DFT results

At the LDA level, a (110) slab of Al2InNi3 (P4/mmm) (8.3 Å film) shows a work function Φ of 4.78 eV.
At the r2SCAN level, Rh3Ni7 (C2/m) shows a net magnetization of 0.88 Bohr magnetons per atom.